ZnLaPO [P4/nmm, tetragonal] by the Bethe-Salpeter equation for an X-ray absorption spectrum (on r2SCAN's bands) -> σ<sub>abs</sub> at the first P K-edge XAS peak (BSE) 0.23 Mb